[PBEsol] double perovskite CrFeLa2O6 [R-3, #148]: electron band mass = 1.32 m_e
[PBE] Mn2Ta2O7 [Fd-3m], -0.8% biaxial strain in the (001) plane (remark: not the ground state): electron band mass = 0.42 m_e
[PBE] AgAlF5K [Pmmm, #47], sheared by +2.25% between the [001] and [100] axes: electron band mass = 0.66 m_e
[PBE] ordered CaZr0.5Ti0.5O3 [Amm2, #38]: electron band mass = 1.01 m_e
[LDA] rhombohedral lanthanum aluminum oxide, +1% biaxial strain parallel to (11-20): electron band mass = 0.56 m_e
[r2SCAN+rVV10] P2PtSe6Sn [C2, #5]: electron band mass = 0.54 m_e
[GLLB-SC] W3MoS4Se4 [P3m1] (remark: doubtful): electron band mass = 0.59 m_e
[LDA] LuO6Y3 [R3, #146], +3.6% biaxial strain parallel to (0001): electron band mass = 0.46 m_e